{"compound": "BaCaMgAsP", "space_group": "Cmc21", "method": "r2SCAN+rVV10 and r2SCAN", "elastic tensor component C11 [GPa]": 104, "elastic tensor component C12 [GPa]": 38.6, "elastic tensor component C13 [GPa]": 26.0, "elastic tensor component C22 [GPa]": 88.4, "elastic tensor component C23 [GPa]": 30.8, "elastic tensor component C33 [GPa]": 54.0}